tetragonal V2O5P (I4_1/amd)
functional: r²SCAN
rigidity modulus: 95.9 GPa
modulus of elasticity in tension: 244 GPa

tetragonal Fe4Ta4Si7 (I4/mmm), (100) surface plane
functional: r²SCAN
E_vac − EF: 4.93 eV